First-principles data

r²SCAN+rVV10 gives Sn3InCaSb3 (Pm-3m) a crystallographic density D_x of 6.20 g/cm^3, an energy above the convex hull of competing phases of 195 meV per atom, an energy of cohesion of 3.10 eV atom⁻¹ and a density of states at the Fermi level of 0.57 per eV per atom. r²SCAN gives CsI2Br (cesium diiodobromide) (R3m) a net magnetization of 0.0 Bohr magnetons per atom. r²SCAN predicts that IrRhLi2 (P-6m2) has a formation energy per atom of -0.2 eV atom⁻¹. r²SCAN+rVV10 predicts that In5Se5Br3 (P3m1) has a net magnetization of 0.0 Bohr magnetons per atom.